Simulation summary

When Zr₃SiGe₂N₈ [C2, monoclinic] is calculated with PBEsol (remark: doubtful: it includes the strain energy of another functional's geometry), the ΔE_mix vs. C2 Zr₃Ge₃N₈ and C2 Zr₃Si₃N₈ is 34.11 meV/atom.